{"formula": "Al1 As1 Ga1 N1", "sg": "P3m1", "xc": "MACE-MPA-0 (machine-learned potential)", "E_f [eV per atom]": -0.34}
{"formula": "Hf3 O1", "sg": "P6_322", "xc": "revTPSS", "remark": "doubtful: it includes the strain energy of another functional's geometry", "E_f [eV per atom]": -1.43}